Calculated properties

Task: estimate the r²SCAN result for CoMo3Ge8 [C2/m].
Answer: density 8.60 g/cc, energy relative to competing phases 177 meV atom⁻¹, cohesive energy per atom 4.34 eV per atom and D(E_F) 0.28 per eV per atom

Task: estimate the r²SCAN result for ordered Sc0.5Al0.5N [P3m1].
Answer: computed energy band gap 3.33 eV

Q: What does HSE06 give for SbB3S6 [P-1]?
A: The computed minimum direct energy gap is 3.25 eV and the computed band-gap energy (incl. SOC) is 3.19 eV.

Task: estimate the r²SCAN result for a (0001) slab of NiCo2 [P-3m1].
Answer: r2SCAN molecular adsorption energy of H2S -0.49 eV